Calculated properties

We ran r2SCAN on an ordered alloy formed by replacing 1 out of every 16 Ge atoms with B in germanium (space group Fd-3m) (neutral Ge15B cell of symmetry F-43m, in shear on (111) along [11-2], other stresses relaxed) and found that its length of the most stretched Ge–Ge bond at 35% shear strain is 2.703 Å.
When an O atom (neighbours In at 2.10 Å (which has 5 O), In at 2.26 Å (6 O), In at 2.27 Å (6 O), In at 2.35 Å (6 O)) in amorphous In2O3 (a-In2O3) (defect-free, quenched sample 7, 1 eV broadening, energy scale calibrated to ZnO's measured peak) is calculated with r2SCAN with a full core hole (remark: such values missed their lab check; a learned potential made the glass), the O K-edge absorption onset at a cross section of 0.25 Mb is 531.36 eV, the center of gravity of the O K-edge absorption from 528 to 548 eV is 538.05 eV, the location of the 1st of 3 maxima in the O K-edge absorption cross-section is 533.1 eV, the O K-edge XAS peak position (peak 2 of 3) is 535.7 eV and the energy of the 3rd of 3 peaks in the O K-edge XAS spectrum is 538.5 eV.
When a complex of a substitutional Mg impurity at the Hf site and a substitutional F impurity at the O site in o-hafnium(IV) oxide (space group Pca2_1) (in its lowest form at each charge) is calculated with r2SCAN (remark: not checked against measurements), the algebraically smallest eigenvalue of Pij, the elastic dipole tensor, in the -3 charge state with EF at the valence-band edge (positive if the crystal expands) is 1.3 eV, the middle of the three eigenvalues of the elastic dipole P, charge state q = -3, Fermi level pinned at the VBM, P > 0 for expansion is 7.1 eV and the most positive principal value of the elastic dipole tensor for charge state -3, Fermi level pinned at the VBM (positive for an expansive defect) is 19.6 eV.
We ran HSE06 on r2SCAN+rVV10 geometries on γ-InSe (R3m) with Cd on 3.12% of the In sites (5.3×10²⁰ cm⁻³) (bulk layered crystal, periodic array of neutral dopants, site beside 3 Se and 1 In (in its layer's lower half, along z), at the undoped r2SCAN+rVV10 lattice, site symmetry 3m, no spin-orbit coupling) (remark: not checked against measurements; another form is close in energy, and other methods may prefer it) and found that its band velocity at EF normalised to the undoped value after correction for band folding by the dopant array is 1.01, its Bloch character of the unfolded band at the Fermi energy is 84 %, its Cd contribution to the band at the Fermi level is 3.9 % and its projected weight of the undoped band on the atom to be replaced, at the Fermi surface is 0.9 %.
We ran HSE06 on r2SCAN geometries on an O atom (bonded to 1 Ga and 2 Zn; 3.66 Å from the defect) at an O vacancy holding one H (charge -1; as H on metal; the missing O was bonded to 1 Ga and 3 Zn; nearest metals Zn at 1.5 Å, Ga at 1.7 Å, Zn at 2.0 Å, Zn at 2.3 Å and Ga at 3.4 Å) in amorphous In-Ga-Zn-O (In:Ga:Zn = 1:3:6) (remark: such values missed their lab check; a learned potential made the glass; metals trap two of the electrons, and in HSE06 such forms are almost never as stable as charge +1) and found that its ¹⁷O quadrupole coupling constant (C_Q) is 4.53 MHz.
We ran transition-state theory on rev-vdW-DF2//r2SCAN+rVV10 on the reaction O-Ti(OEt)3* + H2O → O-Ti(OH)(OEt)2* + EtOH (co-reactant's ligand exchange; following O-H* + Ti(OEt)4 → O-Ti(OEt)3* + EtOH; the grafted Ti is bonded to one O and one OH of the surface) on hydroxylated anatase TiO2(001) with 4.7×10¹⁴ cm⁻² terminal OH groups (1.28 nm² cell) (remark: r2SCAN+rVV10 missed its lab check on barriers; the products lie above the transition state) and found that its log10 of the number of barrier crossings per second per free site from the gas at 1 Torr, 100 °C is 0.2, its log10 of the number of barrier crossings per second per free site from the gas at 1 Torr, 200 °C is 0.5, its log10 of the number of barrier crossings per second per free site from the gas at 1 Torr, 300 °C is 0.7, its log10 of the number of barrier crossings per second per free site from the gas at 1 Torr, 400 °C is 0.8, its lg(k/s⁻¹), adsorbed state → TS, at 100 °C is 6.6 and its lg(k/s⁻¹), adsorbed state → TS, at 200 °C is 8.0.
When the reaction O-SiHMe(OEt)* + O3 → O-SiMe(OEt)(OOOH)* (oxidant's insertion; following O-H* + SiHMe(OEt)2 → O-SiHMe(OEt)* + EtOH; the grafted Si is bonded to one O of the surface) on low-cristobalite SiO2(101) with 4.9 single silanol groups per square nanometre (1.63 nm² cell) is calculated with HSE06-D3(BJ)//r2SCAN+rVV10 (remark: not checked against measurements; one determinant describes ozone poorly), the activation barrier relative to the adsorbed state is 0.37 eV, the saddle-point energy relative to the separated reactants is 0.17 eV, the reverse reaction barrier is 4.01 eV and the overall energy barrier (largest rise from any state to a later one) is 0.37 eV.
When interstitial Mn (Mn(i)) diffusion in titanium disilicide (space group Cmcm) (axes a < c < b) is calculated with RPBE on r2SCAN geometries (remark: not checked against measurements), the in-plane migration barrier, (010) plane is 3.56 eV, the upper limit on the migration energy for diffusion in all three dimensions is 3.96 eV and the solution energy at the highest saddle point, relative to bulk Mn is 4.15 eV.
When the reaction OH* → O* + H* (ligand's decomposition on a metal; following H2O → OH* + H) on Pt(111) surface, no adsorbates or surface termination groups (1.07 nm² cell) is calculated with transition-state theory on rev-vdW-DF2//r2SCAN+rVV10 (remark: not checked against measurements; its electronic state is in doubt), the base-10 logarithm of the barrier-crossing rate constant in s⁻¹ at 100 °C is 1.8, the base-10 logarithm of the barrier-crossing rate constant in s⁻¹ at 200 °C is 4.2, the base-10 logarithm of the barrier-crossing rate constant in s⁻¹ at 300 °C is 5.7 and the base-10 logarithm of the barrier-crossing rate constant in s⁻¹ at 400 °C is 6.8.
We ran HSE06 ΔSCF on r2SCAN+rVV10 geometries on a C atom (bonded to 3 H and Al; C-Al 2.03 Å) of intact adsorbed Al2Me6 on surface-hydroxylated (0001) α-Al2O3 (areal density of bridging OH = 15.3 nm⁻²) (coverage 0.73 per nm²) (remark: its lab check passed, but had no case like this; partly dissociated, with a bond stretched by over 18%) and found that its C 1s core ionization energy (relative to the vacuum level of the surface with no adsorbate, calibrated using one experimental peak) is 287.99 eV.
When the band of the symmetric Ru-N stretch of N bonded to two C and two Ru (mixed with the motion of the slab's own bonds; one mode per cell) at the reacting site before the step NMe2* → NMe* + CH3* (earlier: NMe2 is adsorbed alone) on bare Ru(0001) (1.0 nm² cell) is calculated with r2SCAN+rVV10, the average length of the stretching bonds is 2.136 Å, the Cartesian interatomic force constant along the bond is 5.3 eV/Å² and the contrib. of named motion to band is 41 %.
When an In atom (bonded to 6 O; 3.73 Å from the defect) at interstitial H (charge -1; as H on metal; nearest metals Zn at 1.6 Å, In at 1.9 Å, Ga at 2.8 Å, In at 2.9 Å and Ga at 3.0 Å) in amorphous In-Ga-Zn oxide (In:Ga:Zn = 4:1:1) is calculated with r2SCAN (remark: such values missed their lab check, which had only other elements; a learned potential made the glass; usually not the lowest form at this charge; includes a lasting rearrangement of the glass; the sign means little, as η is near 1), the ¹¹⁵In NMR quadrupolar coupling parameter C_Q is -111 MHz and the quadrupolar asymmetry parameter ηQ is 0.91.
We ran r2SCAN on a substitutional vanadium impurity at the Nb site in niobium disilicide (space group P6_222) and found that its V Bader charge is 0.93 e, its magnetic moment on the V atom is 0 Bohr magnetons, its relaxation volume is -5.4 Å^3, its shortest vanadium-silicon distance is 2.55 Å and its shortest vanadium-niobium distance is 3.25 Å.
We ran r2SCAN ΔSCF on r2SCAN+rVV10 geometries on a C atom (bonded to 3 H and N; one of 8 alike) of intact adsorbed Sn(NMe2)4 on adsorbate-free Cu (111) facet (coverage 0.67 per nm²) (remark: not checked against measurements; partly dissociated, with a bond stretched by over 18%; at best metastable, as a reacted form is lower; a charge-transfer final state, so the main line may lie higher) and found that its work-function-corrected C 1s binding energy shift (adsorbate-free surface Φ added) from C bonded to 3 H and N in tetrakis(dimethylamido)tin(IV) vapour is -0.94 eV and its final-state (screening) part of the C 1s shift (relative to C bonded to 3 H and N in gaseous Sn(NMe2)4, after adding the adsorbate-free surface's work function) is -1.56 eV.
When polar o-ZrO2 co-doped on the cation sublattice with Y (6.25%) and V (6.25%) (stress-free, one quasi-random Zr28Y2V2O64 cell, single domain, axis 1 the long one and 3 along the polarization as counted from fluorite) is calculated with r2SCAN+rVV10 (remark: not checked against measurements), the e31 is -2.49 C/m2, the e32 is -4.36 C/m2, the e15 is -0.60 C/m2 and the e24 is 1.12 C/m2.
When a C atom (bonded to 3 H and Cl) of gaseous chloromethane (CH3Cl) (isolated molecule) is calculated with CCSD(T) with a fixed core hole on r2SCAN+rVV10 geometries, the C 1s CLS relative to C coordinated to 4 H in an isolated CH4 molecule is 1.60 eV.
We ran RPBE on rescaled r2SCAN geometries on (001) cleavage through a layer of substitutional Pd on Mo sites in moly disilicide (space group I4/mmm) (C11b structure, 2.44 Pd per nm² or 1 per 4 primitive cells of the plane, neutral cell, cut between atomic planes 1.33 Å apart, with Si outermost on both sides) (remark: not checked against measurements; may depend on the slab's thickness) and found that its change in relaxed ideal work of fracture per Pd atom (energy at the new surface minus that in the bulk, negative if embrittling) is -1.80 eV, its relative change in relaxed cleavage energy compared with the pristine crystal is -15.9 % and its relaxed W_sep (total for the two surfaces) is 3.65 J/m².
When an O atom (bonded to 4 Zn; 3.73 Å from the defect) at an O vacancy with one H 3.6 Å away (charge -1; as H on metal; the missing O was bonded to 1 In and 3 Zn; the metals nearest to the vacant site are In at 2.0 Å, Zn at 2.1 Å, In at 2.4 Å, In at 2.6 Å and Zn at 3.1 Å) in non-crystalline In-Zn oxide of metal composition In:Zn = 1:1 is calculated with LAK on r2SCAN geometries (remark: such values missed their lab check; a learned potential made the glass; it may ionize in a larger cell; metals trap two of the electrons, and in HSE06 such forms are almost never as stable as charge +1), the ¹⁷O quadrupole coupling constant (C_Q) is 2.51 MHz.
We ran transition-state theory on PBEsol with r2SCAN+rVV10's prefactor on a single Au atom adsorbed at the B step edge (triangular microfacet) of Zn(0001) (remark: the same calculation in r2SCAN+rVV10 missed its lab check on barriers; the adatom is metastable, as it's lower once it enters or rearranges the surface; only a scale, as the barrier is under 3 kT) and found that its intralayer hop rate per path on the terrace, 25 °C is 4.7e+11 s⁻¹, its intralayer hop rate per path on the terrace, 100 °C is 5.7e+11 s⁻¹, its intralayer hop rate per path on the terrace, 250 °C is 7.2e+11 s⁻¹ and its intralayer hop rate per path on the terrace, 400 °C is 8.2e+11 s⁻¹.
When an In atom (with a share of the trapped electrons; neighbours O at 2.21, 2.22, 2.24 and 2.29 Å; nearest metal Ga at 2.71 Å; 1.19 Å from the defect) at an O vacancy (charge 0; the missing O was bonded to 1 In and 2 Ga; nearest metals In at 1.2 Å, Ga at 1.6 Å, Ga at 3.2 Å, Ga at 3.3 Å and Ga at 3.4 Å) in amorphous In-Ga-Zn oxide (In:Ga:Zn = 1:4:1) is calculated with r2SCAN (remark: a learned potential made the glass; includes a lasting rearrangement of the glass), the s-electron gain inside the atomic sphere vs. the same atom with no defect is 0.13.
We ran r2SCAN-D4/SMD//B3LYP-D4 on the aqueous cleavage of the Ta-O bond of TaO(OH)2-OTaO(OH)2 (a cluster model of Ta2O5) by HF2⁻ (3 further explicit waters, etchant at 1 mol/L, a path on which the metal first binds the new group) (remark: this method missed its lab check; includes the metal's uptake of water; the metal may hold too few waters; forms with a further bridge, which can be much lower, were left out) and found that its free energy of the pre-reaction complex with respect to the isolated reactants at 25 °C is -78.2 kJ mol⁻¹, its Gibbs free energy of the first transition state (Ta-F bond formation and H transfer) relative to the separated reactants at 25 °C is -54.5 kJ mol⁻¹, its ΔG(separated reactants → TS2) at 25 °C (H transfer) is -105.0 kJ mol⁻¹, its Gibbs energy of the 2nd intermediate with respect to the infinitely separated reactants at 25 °C (bond retained, new group other than water coordinated to the metal) is -121.2 kJ mol⁻¹ and its G_rel of the 3rd TS (Ta-F bond-forming step, T = 25 °C, zero at separated reactants) is -98.7 kJ mol⁻¹.
We ran HSE06 on (V_O + H) near the interface of GaN(0001) with overlying Al2O3 (2.7 Å into the amorphous Al2O3 from interface 1, the Ga face, (0001), of GaN against Al2O3) (remark: one site in one model) and found that its total spin magnetization in charge state 0 is 1 Bohr magnetons, its shortest bond distance from the H atom, to a neighbouring Al, charge state 0 is 1.692 Å, its IAO charge on the hydrogen atom (q = 0) is -0.24 e and its Hirshfeld spin moment of the Al atom carrying the most spin, charge state 0 is 0.42 Bohr magnetons.
When a 4-atom Nb cluster on TiN(111), with a full layer of O in the places of the next N (lowest form found, unreacted with the surface) is calculated with PBEsol (remark: the same calculation in r2SCAN+rVV10 missed its lab check; rests on an intact structure that is metastable against reacting with the surface; the program warned about an electronic state; an idealized termination), the average binding energy per atom of the supported cluster, free-atom reference (positive = bound) is 5.92 eV.
We ran r2SCAN+rVV10 on AlN in the flat-layer P6_3/mmc-type hexagonal structure (planarity imposed), with Ca on 16.7% and Zr on 16.7% of cation sites (clamped to the wurtzite phase's (0001) plane at +1% biaxial strain, one quasi-random Al32Ca8Zr8N48 cell) and found that its average Bader charge of Al is 2.50 e, its average Bader charge of Ca is 1.38 e, its average Bader charge of Zr is 2.28 e and its average Bader charge of N is -2.28 e.